Calculated properties

formula & space group & method & result \\
\hline
orthorhombic TaNbSi2 & Pmm2, #25 & GGA-PBEsol & mass density 8.766 g/cm³; average nearest-neighbor distance 2.646 Å; a-axis lattice constant 3.234 Å; unit-cell edge length b 3.983 Å; unit-cell edge length c 4.854 Å; average Nb-site bond length (12 nearest neighbors) 2.838 Å \\
trigonal CrNbCN & P3m1, #156 & MACE-MPA-0 (machine-learned potential) & bulk modulus B 249 GPa \\